Calculated properties

1. In6PtSr (P4/mmm, tetragonal), (100) surface, terminated by half a layer of In, with SrPtIn2 beneath: DFT-r2SCAN direction-averaged surface stress (tensile positive) 0.8 N/m